DFT results

According to rev-vdW-DF2, HI adsorbed on Si-terminated tetragonal MoSi2(112) precovered with 5.6 I per nm² (1.24 nm² cell) (remark: the surface itself rearranges; the search may have missed a lower arrangement of the layer) has an I–H bond length in the adsorbate of 1.64 Å.